SrMgCu2Ga2 (P-3m1) by HSE12 → theoretical band gap 0.0 eV
InGa3N3As (Cm), phosphorus incorporated on the nitrogen sublattice (PN) (next to 3 Ga and 1 In), 1 out of 12 by PBEsol → N(E) within ~0.4 eV of EF 0.080 states/eV per atom
(110)-oriented PuIn surface (P4/mmm), 11.0 Å thick film by PBEsol → net magnetic moment μ 2.8 μB/atom
BaPd5 (P6/mmm), cesium incorporated on the barium sublattice (CsBa), 1 out of 6 by optB88-vdW (remark: doubtful: it includes the strain energy of another functional's geometry) → energy of substitution 2.9 eV
Ba2AuTe2F2 (P-4m2), iodine incorporated on the tellurium sublattice (ITe), 1 out of 8 by PBEsol → N(E) within ~0.4 eV of EF 0.374 states/eV per atom
CuSnBi (F-43m), neutral copper monovacancy (VCu), 24-site supercell, all Δμ = 0 relative to the elemental phases by vdW-DF2 (remark: doubtful) → defect formation enthalpy ΔHf -0.2 eV
(101)-oriented Ti4VGe3 surface (I4/mcm), 4.4 Å thick film by PBEsol → WF 4.0 eV
AgGaS2 (silver gallium sulfide) (Pmn2_1), (010) surface, 15.8 Å thick film by HSE06 → theoretical Eg (direct) 0.983 eV [measured: bulk AgGaS2 (I-42d): band gap = 2.7 eV (300 K, thermal gap)]
NbW4S10 (Cm), two-dimensional structure, 1 layer thick by rVV10 → cleavage energy Ecl 0.5 J/m²
Ir12Sn3Ge (P-42m) by PET-OMat-S (machine-learned potential) → volume per atom 16 Å³/atom
HfAlC2 (P4/mmm), neutral C vacancy (next to 4 Al and 2 Hf), 32-atom cell, from the pure elements by HSE06 (remark: doubtful: it includes the strain energy of another functional's geometry) → defect formation enthalpy ΔHf -4.3 eV
Fe5WSi4, (110) surface slab, roughly 8 angstroms thick, using the ordered phase's crystallographic axes by HSE06 → WF 4.7 eV